Simulation summary

Bi2Te3-type In2Te3 (R-3m), sheet, 1 layer | PET-OMAD-S (machine-learned potential) (remark: doubtful: it includes the strain energy of another functional's geometry) | ΔEf -0.22 eV/atom
rhombohedral LiSbO3 (lithium antimonate) (R-3, No. 148) | DFT-PBE | ΔEf -1.69 eV/atom
YLu3O3S3 (Pm) | MACE-MPA-0 (machine-learned potential) | ΔEf -2.86 eV/atom
La4Mn7CoGe4 (R3m) | DFT (LDA) | ΔEf -0.21 eV/atom
rhombohedral AlGaSe3 (R32, No. 155) | DFT (LDA) | ΔEf -0.63 eV/atom
orthorhombic Ni2SiGe (Pmc2_1, No. 26) | DFT-PBE | ΔEf -0.35 eV/atom
cubic Zn3CaF8 (Pm-3m, No. 221) | DFT-r2SCAN | ΔEf -2.87 eV/atom
rhombohedral AsSbSeTe2 (R3m, No. 160) | PBE+D3(BJ) | ΔEf -0.12 eV/atom
cubic Rh4MnMgO8 (F-43m, No. 216) | optB88-vdW (remark: doubtful: it includes the strain energy of another functional's geometry) | ΔEf -1.41 eV/atom
orthorhombic Nb8CN5 (C222, No. 21) | DFT (LDA) | ΔEf -1.26 eV/atom
trigonal AlGaInAs3 (P3m1, No. 156) | PBEsol+D3 (remark: doubtful: it includes the strain energy of another functional's geometry) | ΔEf -0.27 eV/atom
orthorhombic ReMo2WSe8 (Imm2, No. 44) | r²SCAN+D3(BJ) | ΔEf -0.57 eV/atom